Calculated properties

GaAl$_6$PAs$_6$ (Imm2) ([010]–[100] shear strain: +1.5%) was studied in GFN1-xTB (tight binding), where its elastic strain energy equals 0.298 meV atom⁻¹ and its σ$_{shear}$ equals 0.290 GPa.

Ti2TaVC4 (C2/m) (-1.5% biaxial strain in the (001) plane) was studied in SevenNet-l3i5 (machine-learned potential), where its elastic strain energy equals 8.190 meV atom⁻¹ and its mean in-plane stress σ$_∥$ (positive = tensile) equals -8.673 GPa.

Within GGA-PBEsol, BaSrNiAsO$_6$ (F-43m) (under uniaxial strain of +2% in the [001] direction) is found to have an elastic strain energy of 2.470 meV atom⁻¹ and a uniaxial stress (+ tensile, − compressive) of 3.368 GPa.

Within GGA-PBE, InGa$_3$O$_6$ (Cm) (under uniaxial strain of -1% in the [100] direction) is found to have an elastic strain energy of 0.486 meV atom⁻¹ and a uniaxial stress (+ tensile, − compressive) of -1.226 GPa.

Ge$_2$Si$_3$C$_3$Sn$_2$ (R3m) ((0001)-plane biaxial strain: +2%) was studied in LDA, where its elastic strain energy equals 9.979 meV atom⁻¹ and its mean in-plane stress σ$_∥$ (positive = tensile) equals 4.815 GPa.

Within r²SCAN, Pb3CdS4 (Pmmm) (+2% biaxial strain in the (001) plane) is found to have an elastic strain energy of 6.381 meV atom⁻¹ and a mean in-plane stress σ$_∥$ (positive = tensile) of 2.071 GPa.

BaSb$_2$ (P2$_1$/m) (under uniaxial strain of +2.4% in the [001] direction) was studied in GGA-PBE, where its elastic strain energy equals 1.442 meV atom⁻¹ and its uniaxial stress (+ tensile, − compressive) equals 0.547 GPa.

Fe$_2$Mn (I4/mmm) (uniaxial ε_[110] = -4.5%, ε$_⊥$ = 0) was studied in MEAM (force field), where its elastic strain energy equals 14.41 meV atom⁻¹ and its uniaxial stress (+ tensile, − compressive) equals -8.754 GPa.

HfMoCN (P3m1) (-1% biaxial strain in the (0001) plane) was studied in PET-OMat-S (machine-learned potential), where its elastic strain energy equals 4.818 meV atom⁻¹ and its mean in-plane stress σ$_∥$ (positive = tensile) equals -6.910 GPa.

Within LDA, β-tridymite SiO$_2$ (P6$_3$/mmc) (under uniaxial strain of -3% in the [1-100] direction) is found to have an elastic strain energy of 6.904 meV atom⁻¹ and a uniaxial stress (+ tensile, − compressive) of -4.275 GPa.

Hf4ZrSe10 (P-3m1) (-2.4% biaxial strain in the (0001) plane) was studied in r2SCAN+D3(BJ), where its elastic strain energy equals 14.37 meV atom⁻¹ and its mean in-plane stress σ$_∥$ (positive = tensile) equals -3.889 GPa.

TiTa$_2$NbO$_8$ (Immm) (under uniaxial strain of +3% in the [100] direction) was studied in PET-OMat-S (machine-learned potential), where its elastic strain energy equals 5.365 meV atom⁻¹ and its uniaxial stress (+ tensile, − compressive) equals 4.903 GPa.